{"formula": "gaseous IrCl3⁻", "case": "doublet, anion of: iridium trichloride", "xc": "PBE0-D3(BJ)//ωB97X-D3(BJ)", "remark": "a ground state's spin is unsure", "electronic energy of the S = 3/2 state relative to the S = 1/2 state [eV]": 0.10}
{"formula": "gaseous Mo(NMe2)4⁻", "case": "doublet, anion of: tetrakis(dimethylamido)molybdenum", "xc": "r2SCAN-D4//ωB97X-D3(BJ)", "remark": "the ion is at best metastable", "electronic energy of the S = 3/2 state relative to the S = 1/2 state [eV]": 0.16}